* ordered SnS$_{0.75}$Se$_{1.25}$ in #8, (100) in-plane biaxial strain of +1%: PBE+D3(BJ) lattice constant a 24.43 Å, lattice constant b 3.817 Å, lattice constant c 6.598 Å, density 5.406 g/cm³, mean distance to the nearest neighbour 2.657 Å, shortest distance from Sn to its first shell of neighbours 2.601 Å
* MoReS$_{4}$, atomically thin sheet, +1% equibiaxial in-plane strain: LDA lowest optical phonon at the zone centre (negative if imaginary) 112.6 cm⁻¹
* CoCl$_{2}$, atomically thin sheet, +1.2% equibiaxial in-plane strain: PBE mean distance to the nearest neighbour 2.451 Å, height between the outermost atoms 2.612 Å, shortest distance from Co to its first shell of neighbours 2.451 Å, longest distance from Co to its first shell of neighbours 2.451 Å
* In$_{6}$P$_{2}$As$_{3}$Sb in #8: PBEsol volume 28.2 Å³ per atom